Computed values

RbTlI2O6 (Pm)
functional: HSE06
volume: 19.3 Å³/atom

Ba-Pd-Zn-Sn compound BaPdZn2Sn (Imm2), under an applied pressure of 2 GPa
functional: PBEsol
volume: 21.9 Å³/atom